Sr2Ga2Ge [C2/m], neutral Kr interstitial (Kr(i)), cell size N_atoms = 30; HSE12s; density of states within about 0.4 eV of the Fermi energy 0.317 states/eV per atom
TaSn2(101) surface [I4/mcm], film 8.6 angstroms in thickness; MS-PBEl; density of states within about 0.2 eV of the Fermi energy 0.524 states/eV per atom
Sn3Ge2Se10 [P-3m1], neutral Ge-on-Se antisite (site 5 of 5), 45-atom cell; DFT (LDA); density of states within about 0.4 eV of the Fermi energy 0.315 states/eV per atom
RbTl2F7 [Cmmm]; DFT (PBEsol) (remark: without LO-TO splitting); highest optical phonon frequency at Γ 474 cm-1
Cu4Hg2Sn2Te7I [Cm], long dopant–dopant distance; hybrid DFT (HSE06) (remark: doubtful: it includes the strain energy of another functional's geometry); pair interaction energy E_int (negative values indicate attraction) -0.294 eV
HfVO4 [P21/c], (001) surface, 14.6 Å film; vdW-DF (remark: doubtful: it includes the strain energy of another functional's geometry); E_surf 0.99 J/m2
ordered BaIn2.5Al1.5 [C222]; SG4; density of states within about 0.4 eV of the Fermi energy 0.309 states/eV per atom
ZrSn2S6 [P-31m], isolated sheet, layer count 1; GLLB-SC; calculated minimum direct band gap 2.319 eV
ordered SrMg0.5Zn0.5(110) surface [Fm-3m], film 5.6 angstroms in thickness; r²SCAN+D3(BJ)-ATM; WF 2.79 eV
NbTi5C6 [P2/m], neutral C vacancy (V(C)) (site 1 of 4), 24-site supercell, all Δμ = 0 relative to the elemental phases; DFT (PBEsol); formation energy 0.99 eV
RbK2Cu3As2 [R-3m]; revM11; calculated maximum gap around the Fermi energy 6.496 eV; calculated E_gap (HOMO-LUMO) 6.496 eV
BaAgInP2 [C2/m]; DFT (PBEsol) (remark: without LO-TO splitting); highest optical phonon frequency at Γ 323 cm-1